DFT results

matlockite-type SrClF [P4/nmm] by AM05 → a 4.116 Å, lattice constant c 6.980 Å [measured: a = 4.126 Å (PbFCl type)]
bismuthinite (Bi2S3) [Pnma] by PBE0 → highest Γ phonon frequency (with NAC) 318 cm-1